HISS run on an O vacancy with 2 N in place of 2 O beside it near the interface of amorphous SiO2 on amorphous InGaZnO4 (model 2), 1.3 Å into the amorphous InGaZnO4 from interface 2 (remark: one site in one model; a metastable level in HSE06; the glass itself may hold the carrier; a nearby site is lower; a lower state of another sort isn't counted; the defect moves or rebonds away from this site; includes a wider rearrangement of the stack; the same calculation in HSE06 missed its lab check) finished: transition level above valence band of amorphous InGaZnO4 (+3/+2) = 2.97 eV